Computed values

ordered Hf₀.₅Zr₀.₅O₂ (P-1, no. 2), Re_Zr defect, chemically ordered alloy / DFT (r2SCAN) / shortest Re–O separation, defect charge -3: 2.07 Å / rhenium displacement from the lattice site in the -3 charge state: 0.69 Å / shortest Re–O separation, defect charge -4: 2.03 Å / rhenium displacement from the lattice site in the -4 charge state: 0.58 Å / shortest Re–O separation, defect charge -5: 2.08 Å / rhenium displacement from the lattice site in the -5 charge state: 0.61 Å
zircon-type ZrSiO₄, Re_Si defect / hybrid DFT (HSE06) / shortest Re–O separation, defect charge 0: 1.86 Å / rhenium displacement from the lattice site in the 0 charge state: 0.00 Å / shortest Re–O separation, defect charge -1: 1.89 Å / rhenium displacement from the lattice site in the -1 charge state: 0.00 Å / shortest Re–O separation, defect charge -3: 1.84 Å / rhenium displacement from the lattice site in the -3 charge state: 0.65 Å